{"compound": "Sm5Co7BH9", "space_group": "P4/nmm", "method": "revTPSS", "formation energy [eV/atom]": -0.48}
{"compound": "La2FeS4", "space_group": "P2/c", "method": "r²SCAN+rVV10", "formation energy [eV/atom]": -1.89}
{"compound": "Mn2Fe3F13", "space_group": "Cmmm", "system": "(001) surface", "method": "r²SCAN+U", "remark": "may be polar", "surface energy [J/m2]": 0.82}
{"compound": "Y3RuSb4", "space_group": "Pmc21", "method": "r²SCAN+rVV10", "volume [Å³/atom]": 26.6}
{"compound": "ScHfNSe2", "space_group": "R-3m", "system": "nonmagnetic calculation", "method": "r²SCAN+rVV10", "volume [Å³/atom]": 19.1}
{"compound": "Cd2Ru2O7", "space_group": "Fd-3m", "method": "HSE06", "volume [Å³/atom]": 11.8}
{"compound": "Mn3B", "space_group": "P42/n", "method": "r2SCAN", "shear modulus [GPa]": 127, "Young's modulus [GPa]": 298}
{"compound": "CuNiO2", "space_group": "C2/m", "method": "r²SCAN+U", "density [g/cm³]": 6.65, "energy above competing phases [meV/atom]": 31}